DFT results

- Ru$_2$Ir (space group P$\bar{6}$m2, no. 187): PBEsol+DMFT calculated E$_{gap}$ 0.00 eV
- MgSnBr$_6$ (space group R$\bar{3}$, no. 148), +3% biaxial strain in the (0001) plane: GGA-PBEsol (remark: without LO-TO splitting) ω$_{max}$(Γ) 223 cm⁻¹
- HfZrTaN$_3$ (space group C2/c, no. 15): GGA-PBEsol (remark: doubtful: the cell and its end members may not have kept one structure) enthalpy of mixing ΔH$_{mix}$ from the Immm end members Hf$_2$TaN$_3$ and Zr$_2$TaN$_3$ -1.396 meV atom⁻¹
- Cs2PtS2 (space group Immm): HSE12s+SOC (remark: without LO-TO splitting) ω$_{max}$(Γ) 347 cm⁻¹
- Tl$_2$ZnSiTe$_4$ (space group I$\bar{4}$2m, no. 121): SevenNet-0 (machine-learned potential) c$_{44}$ 3.25 GPa, polycrystalline Poisson's ratio ν (Hill average) 0.395, polycrystalline P-wave velocity 2.166 km/s, transverse sound velocity v$_t$ of the polycrystalline aggregate 0.903 km/s, Θ$_D$ (elastic) 95.75 K
- CsNa$_2$Bi (space group Pmmn, no. 59), -0.5% uniaxial strain along [010]: HSE volume per atom 41.4 A^3/atom
- V$_2$CGa (space group R$\bar{3}$m, no. 166): SG4 N(E) within ~0.2 eV of E$_F$ 0.608 states/eV per atom, Fermi velocity averaged over the Fermi surface 3.191 10⁵ m/s
- WRuNi$_2$ (space group I$\bar{4}$m2, no. 119): HISS N(E) within ~0.2 eV of E$_F$ 0.438 states/eV per atom, Fermi velocity averaged over the Fermi surface 5.287 10⁵ m/s
- Co2NiSi3P6 (space group C2), at 4 GPa: GGA-PBEsol (remark: without LO-TO splitting) ω$_{max}$(Γ) 545 cm⁻¹
- SrCuYSe$_3$ (space group P2$_1$/m, no. 11), on the lattice of SrCuBiSe3: HSE calculated E$_{gap}$ 1.62 eV
- MgCdPb$_2$P$_4$ (space group I$\bar{4}$, no. 82): HSE calculated E$_{gap}$ 0.66 eV
- Zn8SeTe7 (space group P3m1), -3% biaxial strain in the (10-10) plane: DD-r2SCANH calculated lowest direct bandgap 1.803 eV